Computed values

With RPBE + dilute-defect thermodynamics with r²SCAN vibrations, we obtain for Si$_{\mathrm{Ta}}$ in TaSi$_{2}$ (tantalum disilicide) (P6$_{2}$22, no. 180) (remark: not checked against measurements) a log10 of the equilibrium defect concentration per lattice site at 400 °C in the stoichiometric crystal of -21.2, a log10 c$_{eq}$ (per lattice site) at 400 °C, Si-rich by 0.2 at.% of -5.3 and a log10 c$_{eq}$ (per lattice site) at 400 °C, Ta-rich by 0.2 at.% of -39.9. With RPBE + dilute-defect thermodynamics with r²SCAN vibrations, we obtain for Al$_{\mathrm{Pd}}$ in Pd$_{2}$Al$_{3}$ (P-3m1, no. 164) (remark: not checked against measurements) a log10 of the equilibrium defect concentration per lattice site at 400 °C in the stoichiometric crystal of -3.7, a log10 c$_{eq}$ (per lattice site) at 400 °C, Al-rich by 0.2 at.% of -2.8 and a log10 c$_{eq}$ (per lattice site) at 400 °C, Pd-rich by 0.2 at.% of -4.9. With r²SCAN + dilute-defect thermodynamics with r²SCAN vibrations, we obtain for Rh$_{\mathrm{i}}$ in Rh$_{2}$Si (Pnma, no. 62) (Rh-Rh dumbbell on Rh's site, oriented about ⟨010⟩) (remark: not checked against measurements) a log10 of the equilibrium defect concentration per lattice site at 400 °C in the stoichiometric crystal of -28.0, a log10 c$_{eq}$ (per lattice site) at 400 °C, Rh-rich by 0.2 at.% of -25.4 and a log10 c$_{eq}$ (per lattice site) at 400 °C, Si-rich by 0.2 at.% of -33.2. With RPBE + dilute-defect thermodynamics with r²SCAN vibrations, we obtain for Al$_{\mathrm{i}}$ in Al$_{3}$V (vanadium trialuminide) (I4/mmm, no. 139) (Al-Al dumbbell on Al's site, oriented about ⟨001⟩, D022 structure) (remark: not checked against measurements) a log10 of the equilibrium defect concentration per lattice site at 400 °C in the stoichiometric crystal of -32.2, a log10 c$_{eq}$ (per lattice site) at 400 °C, Al-rich by 0.2 at.% of -30.3 and a log10 c$_{eq}$ (per lattice site) at 400 °C, V-rich by 0.2 at.% of -33.6. With RPBE + dilute-defect thermodynamics with r²SCAN vibrations, we obtain for V$_{\mathrm{Cu}}$ in CuAl$_{2}$ (copper dialuminide) (I4/mcm, no. 140) (remark: the same calculation in r2SCAN missed its lab check on diffusion in compounds) a log10 of the equilibrium defect concentration per lattice site at 400 °C in the stoichiometric crystal of -5.1, a log10 c$_{eq}$ (per lattice site) at 400 °C, Al-rich by 0.2 at.% of -4.2 and a log10 c$_{eq}$ (per lattice site) at 400 °C, Cu-rich by 0.2 at.% of -5.9. Calculations on ruthenium antisite on the silicon site paired with silicon interstitial in Ru$_{2}$Si (Pnma, no. 62) (lowest such form found) with r²SCAN + dilute-defect thermodynamics with r²SCAN vibrations (remark: not checked against measurements) yield a log10 of the equilibrium defect concentration per lattice site at 400 °C in the stoichiometric crystal of -23.7, a log10 c$_{eq}$ (per lattice site) at 400 °C, Ru-rich by 0.2 at.% of -22.1 and a log10 c$_{eq}$ (per lattice site) at 400 °C, Si-rich by 0.2 at.% of -25.3. Calculations on V$_{\mathrm{Al}}$ in HfAl (Cmcm, no. 63) with r²SCAN + dilute-defect thermodynamics with r²SCAN vibrations (remark: this method missed its lab check on diffusion in compounds) yield a log10 of the equilibrium defect concentration per lattice site at 400 °C in the stoichiometric crystal of -16.1, a log10 c$_{eq}$ (per lattice site) at 400 °C, Al-rich by 0.2 at.% of -19.6 and a log10 c$_{eq}$ (per lattice site) at 400 °C, Hf-rich by 0.2 at.% of -12.7. With PBEsol + dilute-defect thermodynamics with r²SCAN vibrations, we obtain for Sc$_{\mathrm{Al}}$ in ScAl (Pm-3m, no. 221) (remark: not checked against measurements) a log10 of the equilibrium defect concentration per lattice site at 400 °C in the stoichiometric crystal of -6.2, a log10 c$_{eq}$ (per lattice site) at 400 °C, Al-rich by 0.2 at.% of -9.7 and a log10 c$_{eq}$ (per lattice site) at 400 °C, Sc-rich by 0.2 at.% of -2.7. With RPBE + dilute-defect thermodynamics with r²SCAN vibrations, we obtain for Si$_{\mathrm{Ti}}$ in TiSi (titanium monosilicide) (Pnma, no. 62) (remark: not checked against measurements) a log10 of the equilibrium defect concentration per lattice site at 400 °C in the stoichiometric crystal of -21.8, a log10 c$_{eq}$ (per lattice site) at 400 °C, Si-rich by 0.2 at.% of -2.7 and a log10 c$_{eq}$ (per lattice site) at 400 °C, Ti-rich by 0.2 at.% of -41.2. Calculations on Ca$_{\mathrm{Al}}$ in Al$_{4}$Ca (I4/mmm, no. 139) (site of multiplicity 4 and symmetry 4mm) with r²SCAN + dilute-defect thermodynamics with r²SCAN vibrations (remark: not checked against measurements) yield a log10 of the equilibrium defect concentration per lattice site at 400 °C in the stoichiometric crystal of -24.1, a log10 c$_{eq}$ (per lattice site) at 400 °C, Al-rich by 0.2 at.% of -28.3 and a log10 c$_{eq}$ (per lattice site) at 400 °C, Ca-rich by 0.2 at.% of -7.8. Calculations on V$_{\mathrm{La}}$ in Al$_{2}$La (Fd-3m, no. 227) with PBEsol + dilute-defect thermodynamics with r²SCAN vibrations (remark: the same calculation in r2SCAN missed its lab check on diffusion in compounds) yield a log10 of the equilibrium defect concentration per lattice site at 400 °C in the stoichiometric crystal of -12.2, a log10 c$_{eq}$ (per lattice site) at 400 °C, Al-rich by 0.2 at.% of -6.6 and a log10 c$_{eq}$ (per lattice site) at 400 °C, La-rich by 0.2 at.% of -19.0. Calculations on Al$_{\mathrm{Ni}}$ in Ni$_{5}$Al$_{3}$ (Cmmm, no. 65) (site of multiplicity 4 and symmetry 2mm, with the a axis shorter than b) with r²SCAN + dilute-defect thermodynamics with r²SCAN vibrations (remark: not checked against measurements) yield a log10 of the equilibrium defect concentration per lattice site at 400 °C in the stoichiometric crystal of -12.1, a log10 c$_{eq}$ (per lattice site) at 400 °C, Al-rich by 0.2 at.% of -10.9 and a log10 c$_{eq}$ (per lattice site) at 400 °C, Ni-rich by 0.2 at.% of -13.3. Calculations on Ni$_{\mathrm{Si}}$ in Ni$_{3}$Si (trinickel silicide) (Pm-3m, no. 221) with PBEsol + dilute-defect thermodynamics with r²SCAN vibrations (remark: not checked against measurements; uses lower magnetic states in which it wasn't relaxed) yield a log10 of the equilibrium defect concentration per lattice site at 400 °C in the stoichiometric crystal of -8.4, a log10 c$_{eq}$ (per lattice site) at 400 °C, Ni-rich by 0.2 at.% of -2.7 and a log10 c$_{eq}$ (per lattice site) at 400 °C, Si-rich by 0.2 at.% of -14.1. With RPBE + dilute-defect thermodynamics with r²SCAN vibrations, we obtain for interstitial Hf in HfSi (Pnma) (Hf-Hf dumbbell on Hf's site, lowest such form found) (remark: not checked against measurements) a log10 of the equilibrium defect concentration per lattice site at 400 °C in the stoichiometric crystal of -62.5, a log10 c$_{eq}$ (per lattice site) at 400 °C, Hf-rich by 0.2 at.% of -50.4 and a log10 c$_{eq}$ (per lattice site) at 400 °C, Si-rich by 0.2 at.% of -70.9. With PBEsol + dilute-defect thermodynamics with r²SCAN vibrations, we obtain for Cu$_{\mathrm{i}}$ in Cu$_{3}$Al (Pmmn, no. 59) (in an open site, not as a dumbbell, lowest such form found, with the a axis shorter than b) (remark: not checked against measurements) a log10 of the equilibrium defect concentration per lattice site at 400 °C in the stoichiometric crystal of -20.0, a log10 c$_{eq}$ (per lattice site) at 400 °C, Al-rich by 0.2 at.% of -20.1 and a log10 c$_{eq}$ (per lattice site) at 400 °C, Cu-rich by 0.2 at.% of -19.8. With r²SCAN + dilute-defect thermodynamics with r²SCAN vibrations, we obtain for Co vacancy in CoSi2 (Fm-3m) (remark: this method missed its lab check on diffusion in compounds; the vibrations may not be converged with the k-points) a log10 of the equilibrium defect concentration per lattice site at 400 °C in the stoichiometric crystal of -6.9, a log10 c$_{eq}$ (per lattice site) at 400 °C, Co-rich by 0.2 at.% of -10.8 and a log10 c$_{eq}$ (per lattice site) at 400 °C, Si-rich by 0.2 at.% of -4.1.